Computed values

sodium rhodium telluride NaRhTe2 (space group R-3m) / r2SCAN+rVV10 / crystal density 6.34 g/cc / energy relative to competing phases 42 meV per atom / atomisation energy per atom 3.64 eV atom⁻¹
NaAlSi2S6 (space group P32) / r2SCAN / crystal density 2.15 g/cc / energy relative to competing phases 28 meV per atom / atomisation energy per atom 4.18 eV atom⁻¹
Y3H2S3 (space group I4/mmm) / r2SCAN+rVV10 / crystal density 4.27 g/cc / energy relative to competing phases 110 meV per atom / atomisation energy per atom 5.20 eV atom⁻¹ / density of states at the Fermi level 0.40 per eV per atom
scandium chromium carbide ScCrC2 (space group P6_3/mmc) / LDA / crystal density 5.13 g/cc / density of states at the Fermi level 0.44 per eV per atom
brannerite-type CdV2O6 (space group C2/m) / r2SCAN / crystal density 4.81 g/cc / energy relative to competing phases -12 meV per atom / atomisation energy per atom 5.35 eV atom⁻¹; vs measured: density = 4280 kg/m³, or 4.28 g/cm³
strontium thorium nitride SrThN2 (space group R-3m) / r2SCAN / crystal density 7.89 g/cc / atomisation energy per atom 5.86 eV atom⁻¹
HoBeSiH (space group P4/nmm) / r2SCAN / crystal density 6.48 g/cc / density of states at the Fermi level 0.124 per eV per atom
tin arsenide Sn2As (space group P-3m1) / r2SCAN+rVV10 / crystal density 6.80 g/cc / energy relative to competing phases 75 meV per atom / atomisation energy per atom 3.32 eV atom⁻¹ / density of states at the Fermi level 0.46 per eV per atom
Ba2NbO2F4 (space group I4/mmm) / r2SCAN+rVV10 / crystal density 5.93 g/cc / energy relative to competing phases 57 meV per atom / atomisation energy per atom 5.98 eV atom⁻¹ / density of states at the Fermi level 0.10 per eV per atom
zirconium nickel silicide ZrNiSi3 (space group Cmmm) / r2SCAN / crystal density 5.20 g/cc / energy relative to competing phases -8 meV per atom / atomisation energy per atom 5.50 eV atom⁻¹ / density of states at the Fermi level 0.20 per eV per atom
Sc2AsCl2 (space group P-3m1) / r2SCAN+rVV10 / crystal density 3.55 g/cc / energy relative to competing phases -40 meV per atom / atomisation energy per atom 4.89 eV atom⁻¹ / density of states at the Fermi level 0.31 per eV per atom
scandium zirconium rhenium carbide Sc4ZrRe2C7 (space group Cmmm) / r2SCAN+rVV10 / crystal density 7.10 g/cc / energy relative to competing phases 18 meV per atom / atomisation energy per atom 7.26 eV atom⁻¹ / density of states at the Fermi level 0.27 per eV per atom
calcium gold germanide Ca2AuGe (space group Fm-3m) / r2SCAN / crystal density 6.17 g/cc / energy relative to competing phases 76 meV per atom / atomisation energy per atom 3.60 eV atom⁻¹ / density of states at the Fermi level 0.46 per eV per atom
lithium ruthenium copper silicide LiRuCuSi (space group P4/nmm) / PBEsol / crystal density 7.00 g/cc / density of states at the Fermi level 0.27 per eV per atom
β-FeB (space group Pnma) / r2SCAN / crystal density 6.81 g/cc / energy relative to competing phases 20 meV per atom / density of states at the Fermi level 0.42 per eV per atom; vs measured: density = 6.75 g/cm³
potassium thorium vanadium oxide KTh2V3O12 (space group I4_1/a) / r2SCAN / crystal density 5.87 g/cc / energy relative to competing phases 16 meV per atom / atomisation energy per atom 6.49 eV atom⁻¹
sodium platinum sulfide Na2PtS2 (space group Immm) / r2SCAN+rVV10 / crystal density 5.19 g/cc / energy relative to competing phases 16 meV per atom / atomisation energy per atom 3.90 eV atom⁻¹
Ca2SnGeTe4 (space group Cmc21) / r2SCAN / crystal density 5.05 g/cc / energy relative to competing phases 27 meV per atom / atomisation energy per atom 3.57 eV atom⁻¹
ytterbium titanium nitride YbTiN2 (space group R-3m) / r2SCAN / crystal density 9.17 g/cc / energy relative to competing phases -59 meV per atom / atomisation energy per atom 5.89 eV atom⁻¹ / density of states at the Fermi level 0.37 per eV per atom
LiAlS2 (space group I-42d) / r2SCAN / crystal density 2.06 g/cc
RbNbOI4 (space group C2) / optB86b-vdW / crystal density 4.97 g/cc / energy relative to competing phases 11 meV per atom
SrCaIBr3 (space group P21/c) / r2SCAN+rVV10 / crystal density 4.18 g/cc / energy relative to competing phases 25 meV per atom / atomisation energy per atom 3.91 eV atom⁻¹
intermetallic BaInSn (space group P-6m2) / r2SCAN / crystal density 5.81 g/cc / energy relative to competing phases 11 meV per atom / atomisation energy per atom 3.26 eV atom⁻¹ / density of states at the Fermi level 0.38 per eV per atom
niobium germanide Nb5Ge3 (space group I4/mcm) / r2SCAN / crystal density 8.50 g/cc / energy relative to competing phases 13 meV per atom / atomisation energy per atom 6.02 eV atom⁻¹ / density of states at the Fermi level 0.45 per eV per atom; vs measured: density = 8.55 g/cm³ (W5Si3 type, X-ray density)